Computed values

r²SCAN gives V₂Co₃Rh₃ (Pmmm, #47) a volume-normalised absorption cross-section of a small spherical particle in water over 400–700 nm of 7.6 μm²/μm³ and a volume-normalised absorption cross-section of a small spherical particle in water over 700–1350 nm of 2.5 μm²/μm³.